When rhombohedral Rb4ZnF6 (R-3c) is calculated with r²SCAN, the electron band mass is 0.51 m_0.